Simulation summary

- reconstructed, unterminated β-Si₃N₄(0001) slab, one impact of a neutral 35 eV Ar atom, impinging along the normal, 0.1 Å off the middle of the widest gap between top atoms, lateral distances 0.24 Å to N sitting 1.7 Å below the top and 1.54 Å to Si sitting 1.9 Å below the top, 0 K slab, depths referenced to the host's top atom (positive below, negative above): r2SCAN molecular dynamics (remark: one trajectory, not a mean) projectile d_NN (t = 48.2 fs) 2.31 Å, projectile d_NN (t = 90 fs) 2.81 Å, projectile d_NN (t = 162.4 fs) 2.69 Å, projectile d_NN (t = 184.4 fs) 2.46 Å, projectile d_NN (t = 200.2 fs) 2.76 Å, projectile d_NN (t = 229.6 fs) 3.69 Å
- Si(100)-(2×1), with one Cl on each dimer atom, one impact of a neutral 75 eV Ar atom, incident along the normal, aimed at a point 0.1 Å from the highest Si atom, on a line that passes 0.75 Å from Cl 1.9 Å above the top and 0.10 Å from Si at the top, slab at 0 K, depths below the host's highest atom, negative above it: r2SCAN molecular dynamics (remark: one trajectory, not a mean) projectile d_NN (t = 0.7 fs) 3.65 Å, projectile d_NN (t = 4.1 fs) 3.02 Å, projectile d_NN (t = 7.5 fs) 2.40 Å, projectile d_NN (t = 11 fs) 1.81 Å, projectile d_NN (t = 14.8 fs) 1.38 Å, projectile d_NN (t = 15.7 fs) 1.35 Å
- Cl-covered Si₀.₅Ge₀.₅(100)(2×1) (two Cl per dimer, one on each atom), one impact of a neutral 15 eV Ar atom, θ = 0°, impact point 0.1 Å from the topmost atom, Cl, trajectory 0.10 Å from Cl sitting 2.0 Å above the top and 0.75 Å from top-level Ge, T = 0 K, depth measured downward from the host's top atom, negative above it: r2SCAN molecular dynamics (remark: one trajectory, not a mean) projectile d_NN (t = 1.3 fs) 3.69 Å, projectile d_NN (t = 8.9 fs) 3.04 Å, projectile d_NN (t = 16.6 fs) 2.40 Å, projectile d_NN (t = 25.1 fs) 1.85 Å, projectile d_NN (t = 29.5 fs) 1.75 Å, projectile d_NN (t = 54.4 fs) 2.58 Å
- clean W(100), one impact of a neutral 25 eV He atom, normal incidence, impact parameters 1.21 and 1.58 Å to two top-layer W atoms, slab at 0 K, depth measured from the topmost host atom, positive inward: r2SCAN molecular dynamics (remark: one trajectory, not a mean) projectile d_NN (t = 0.4 fs) 3.49 Å, projectile d_NN (t = 2.3 fs) 2.89 Å, projectile d_NN (t = 4.1 fs) 2.31 Å, projectile d_NN (t = 6 fs) 1.79 Å, projectile d_NN (t = 8 fs) 1.39 Å, projectile d_NN (t = 10.3 fs) 1.35 Å
- restructured form of amorphous SiO₂ with F, one impact of a neutral 25 eV Xe atom, incident at 90° to the surface plane, undeflected path 0.56 Å from F and 0.92 Å from Si, respectively 1.4 and 2.3 Å beneath the highest host atom, depth positive below that atom, target temperature 0 K: r2SCAN molecular dynamics (remark: one trajectory, not a mean; a learned potential made the glass) projectile d_NN (t = 85 fs) 2.47 Å, projectile d_NN (t = 191.8 fs) 2.79 Å, projectile d_NN (t = 317.8 fs) 3.06 Å, projectile d_NN (t = 473.8 fs) 3.25 Å, projectile d_NN (t = 590.8 fs) 3.88 Å